Within DFT-LDA, orthorhombic Ni-Zn-Sn compound NiZnSn8 (C222) ((100) in-plane biaxial strain of -0.75%) (remark: doubtful) is found to have a density of states within about 0.2 eV of the Fermi energy of 0.502 states/eV per atom. Within r2SCAN meta-GGA, orthorhombic SnSi3O8 (Immm) is found to have a lattice constant a of 5.645 Å, a b-axis length of 6.039 Å, a unit-cell parameter c of 6.248 Å, a crystallographic density Dx of 5.160 g/cm³ and a mean distance to the closest neighbouring atom of 1.799 Å. Within DFT-LDA, orthorhombic Zn-In-Al compound Zn2InAl3 (Fmm2) (keeping the Cu2InAl3 lattice) is found to have a density of states within about 0.2 eV of the Fermi energy of 0.347 states/eV per atom. AuBiO2 (P4mm) was studied in MACE-MPA-0 (machine-learned potential) (remark: doubtful: it includes the strain energy of another functional's geometry), where its ΔEf equals -0.44 eV atom⁻¹. Within r2SCAN meta-GGA, orthorhombic Ti2NbCN2 (Amm2) ((100) in-plane biaxial strain of +0.5%) is found to have a lattice constant a of 4.325 Å, a b-axis length of 4.351 Å, a unit-cell parameter c of 13.05 Å, a crystallographic density Dx of 6.186 g/cm³, a mean distance to the closest neighbouring atom of 2.144 Å and a shortest bond length from C to its first coordination sphere of 2.139 Å. Within GW (G₀W₀@PBE), InHF2 (P4/mmm) (+1.5% biaxial strain in the (001) plane) is found to have a computed energy band gap of 2.99 eV. monoclinic lanthanum yttrium oxide (LaY5O9) (Cm) ((001) in-plane biaxial strain of +0.8%) was studied in DFT-LDA (remark: doubtful), where its harmonic average of the effective mass of holes over crystal directions equals 4.146 m_e. monoclinic cadmium zinc selenide (Cd3ZnSe4) (P21) was studied in Stillinger-Weber (force field), where its bulk modulus B equals 57 GPa. tetragonal gadolinium copper indium oxide (GdCuInO4) (I4mm) was studied in LAK, where its maximum local spin moment equals 6.699 μ_B. tetragonal SnCuPF (P4/mmm) was studied in r2SCAN meta-GGA, where its mean atomic volume equals 17.2 Å³/atom. CsPbI3 (I4/mcm) (+1.2% uniaxial strain along [100]) was studied in rSCAN, where its average electron effective mass equals 0.19 m_e. trigonal tantalum niobium nitride (Ta2NbN3) (P3m1) was studied in PET-OMat-S (machine-learned potential), where its mean atomic volume equals 13.3 Å³/atom. β-molybdenum ditelluride was studied in r2SCAN+rVV10, where its density of states within about 0.4 eV of the Fermi energy equals 0.295 states/eV per atom. Within DFT (PBEsol), wurtzite magnesium oxide (P63mc) is found to have a static dielectric constant ε0 of 6.0. Measurements on MgO (phase not stated) find a static permittivity of 9.7 (single crystal, 77 K). Within DFT (PBEsol), rhombohedral Zr-Mo-Mn-Ru compound ZrMoMn2Ru4 (R-3m) is found to have a lattice constant a of 4.332 Å, a unit-cell parameter c of 21.31 Å, a crystallographic density Dx of 10.09 g/cm³, a mean distance to the closest neighbouring atom of 2.600 Å, a shortest bond length from Mn to its first coordination sphere of 2.590 Å and a largest Mn–ligand distance in the first coordination shell of 3.072 Å. An isolated sheet of indium monoselenide (+3% equibiaxial in-plane strain) was studied in DFT (PBE) (remark: doubtful), where its harmonic average of the effective mass of holes over crystal directions equals 2.610 m_e.